DFT results

## TaVSn2Se8 (P-1)
HISS results
maximum local spin moment: 1.942 Bohr magnetons

## Mg5Rh6Bi, (010) film, about 13 Å thick ({110} on the underlying cubic axes)
DFT-LDA results
average DOS within approximately ±0.2 eV of the Fermi level: 0.470 states/eV per atom

## Pt₂AuPd₅ (I4/mmm)
PET-OMAD-S (machine-learned potential) results
bulk elastic modulus: 206 GPa

## In₄Al₂N₃P₃ (Cm), neutral vacant In site (next to 1 N and 3 P), simulation box of 36 atoms
HSEsol results
average DOS within approximately ±0.4 eV of the Fermi level: 0.079 states/eV per atom